GW (G0W0@r2SCAN) gives InAlGa4N6 (No. 65) (+1.6% axial strain along [001] at fixed cross-section) a calculated E_gap of 1.28 eV.
HSE predicts that Ti2ZrNbO8 (No. 89) has a calculated E_gap of 1.47 eV.